Na2Mg2SbAs in Pccm, 2 + 2 superlattice by PBEsol -> mean distance from Sb to its 9 nearest neighbours 3.107 Å